SOGGA run on NiAs-type IrSn (space group P63/mmc), (110) surface, 10.4 Å film finished: calculated band-gap energy = 0.00 eV
HSE12s run on FeGaGe (space group Fddd), (010) face, 6.4 Å thick film (remark: doubtful: it includes the strain energy of another functional's geometry) finished: specific surface energy = 0.59 J m⁻²
HSEsol run on Zr₂TaFe, (110) thin film, approximately 9 Å thick, with Co on the outermost Fe sites finished: calculated band-gap energy = 0.00 eV
r2SCAN run on Ga₅Al₂P₄Sb₃ (space group Cm), point defect Ga_P⁰ (site 1 of 4), 42-atom simulation cell (remark: doubtful: the moment doesn't fit the electron count, so bands are partly filled on this k-mesh) finished: net magnetic moment of the simulation cell (spin only) = 0.723 μ_B, largest local magnetic moment (spin contribution) = 0.122 μ_B
r2SCAN+rVV10 run on Ba₃MnN₃ (space group P6₃/m), (0001) face, 10.9 Å thick film finished: calculated band-gap energy = 0.00 eV
vdW-DF2 run on Fe₅Co₂ (space group R-3m), (10-11) face, 10.1 Å thick film finished: electronic DOS in a window of about ±0.2 eV centered on the Fermi energy = 0.918 states/eV per atom, degree of spin polarisation around E_F = -20.66 %, largest local magnetic moment (spin contribution) = 2.779 μ_B
PBEsol run on Ti₂Au (space group I4/mmm) finished: electronic DOS in a window of about ±0.4 eV centered on the Fermi energy = 0.780 states/eV per atom
PBEsol run on TaNb₂W₂Mo, (100) thin film, ~10 Å thick, indexed on the ordered crystal's axes, outermost Mo replaced by Ti finished: electronic DOS in a window of about ±0.2 eV centered on the Fermi energy = 1.228 states/eV per atom